First-principles data

Q: What does r2SCAN (on a learned potential's structures, which DFT didn't relax again where its forces were small, with any size correction from that potential's own relaxations) give for La2Ti3O9 (P2/m)?
A: The migration barrier for interstitial Cu along the easiest path is 0.4 eV.

Task: estimate the r2SCAN (on a learned potential's structures, which DFT didn't relax again where its forces were small, with any size correction from that potential's own relaxations) result for CaGeO3 garnet (ion: Cu, by: interstitial, directions: 1).
Answer: migration barrier for interstitial Cu along the easiest path 0.78 eV

Task: estimate the r2SCAN+rVV10 (on a learned potential's structures, which DFT didn't relax again where its forces were small, with any size correction from that potential's own relaxations) result for tetragonal Cs2PtO2 (I4/mmm).
Answer: migration barrier for interstitial Cu along the easiest path 0.92 eV

Q: What does r2SCAN (on a learned potential's structures, which DFT didn't relax again where its forces were small, with any size correction from that potential's own relaxations) give for 10H-SiC (P3m1)?
A: The migration barrier for interstitial Cu along the easiest path is 1.62 eV.

Q: What does r2SCAN (on a learned potential's structures, which DFT didn't relax again where its forces were small, with any size correction from that potential's own relaxations) give for rhombohedral Ca4TiGe3O12 (R-3) (ion: Cu, by: interstitial, directions: 1)?
A: The migration barrier for interstitial Cu along the easiest path is 2.08 eV.

Task: estimate the r2SCAN (on a learned potential's structures, which DFT didn't relax again where its forces were small, with any size correction from that potential's own relaxations) result for BeB2O4 (R-3) (ion: Cu, by: interstitial, directions: 1).
Answer: migration barrier for interstitial Cu along the easiest path 0.37 eV

Q: What does r2SCAN+U (on a learned potential's structures, which DFT didn't relax again where its forces were small, with any size correction from that potential's own relaxations) give for fresnoite-type Tl2V3O8 (ion: Cu, by: interstitial, directions: 1)?
A: The migration barrier for interstitial Cu along the easiest path is 0.8 eV.

Task: estimate the r2SCAN+U (on a learned potential's structures, which DFT didn't relax again where its forces were small, with any size correction from that potential's own relaxations) result for triclinic MnAl3Cr4O12 (P-1) (ion: Cu, by: interstitial, directions: 1).
Answer: migration barrier for interstitial Cu along the easiest path 2.62 eV